Simulation summary

With r2SCAN+rVV10, we obtain for GeS2 [P42/nmc] an electric field gradient Vzz at Ge of 0.59 ×10²¹ V/m², a quadrupole asymmetry parameter for germanium of 0.00, an abs(CQ) for Ge of 2.78 MHz, a highest Ge NQR frequency of 0.464 MHz, an electric field gradient Vzz at S of -20.3 ×10²¹ V/m² and a quadrupole asymmetry parameter for sulfur of 0.48.
With r2SCAN, we obtain for LaCoRhGa₂ [P2₁/m, #11] an average Bader volume of La of 20.9 Å^3, an average Bader volume of Co of 16.6 Å^3, an average Bader volume of Rh of 19.8 Å^3 and an average Bader volume of Ga of 16.4 Å^3.